We ran r²SCAN on MoTa4Sb4 (space group I4/m, no. 87) and found that its density is 11.48 g/cm³, its energy above competing phases is 33 meV/atom, its cohesive energy is 5.46 eV/atom and its states at Fermi level is 0.41 per eV per atom. We ran DFT-LDA on MgYGe (space group P-62m, no. 189) and found that its shear modulus is 45 GPa and its Young's modulus is 112 GPa.